Simulation summary

cubic trinickel aluminide (Ni3Al) in Pm-3m, No. 221, interstitial C diffusion, at the top of the highest barrier on the 3D diffusion pathway, 4 Ni and 2 Al neighboring C by r2SCAN meta-GGA (remark: run without spin, though r2SCAN would give the crystal moments) => lower vibrational energy ħω of C perpendicular to the migration path (host atoms fixed) 48 meV, upper local-mode energy ħω_⊥ of carbon transverse to the path (frozen host) 120 meV
cubic palladium (Pd) in Fm-3m, No. 225, interstitial C diffusion, C in 4-fold Pd coordination at the rate-determining saddle point for three-dimensional diffusion by r2SCAN meta-GGA (remark: run without spin, though r2SCAN would give the crystal moments) => lower vibrational energy ħω of C perpendicular to the migration path (host atoms fixed) 89 meV, upper local-mode energy ħω_⊥ of carbon transverse to the path (frozen host) 89 meV
cubic platinum (Pt) in Fm-3m, No. 225, C bound to a monovacancy, C coordinated by 5 Pt by r2SCAN meta-GGA (remark: run without spin, though r2SCAN would give the crystal moments) => C vibrational energy ħω (lowest of three modes, frozen host lattice) 61 meV, second-lowest of the three local vibrational mode energies of C (host atoms fixed) 73 meV, highest of the three localised-mode energies of carbon (frozen host) 73 meV
cubic cobalt monosilicide (CoSi) in P2_13, No. 198, C interstitial (C(i)), lowest-energy site, C coordinated by 2 Si and 3 Co by r2SCAN meta-GGA => C vibrational energy ħω (lowest of three modes, frozen host lattice) 66 meV, second-lowest of the three local vibrational mode energies of C (host atoms fixed) 81 meV, highest of the three localised-mode energies of carbon (frozen host) 122 meV
PtAl2 in Fm-3m, C migration by the interstitial mechanism, at the highest saddle for diffusion in three dimensions, C next to 2 Al and 2 Pt by r2SCAN meta-GGA => lower vibrational energy ħω of C perpendicular to the migration path (host atoms fixed) 56 meV, upper local-mode energy ħω_⊥ of carbon transverse to the path (frozen host) 84 meV
cubic zirconium nitride (ZrN) in Fm-3m, No. 225, C bound to the N vacancy, C coordinated by 6 Zr by r2SCAN meta-GGA => C vibrational energy ħω (lowest of three modes, frozen host lattice) 73 meV, second-lowest of the three local vibrational mode energies of C (host atoms fixed) 73 meV, highest of the three localised-mode energies of carbon (frozen host) 73 meV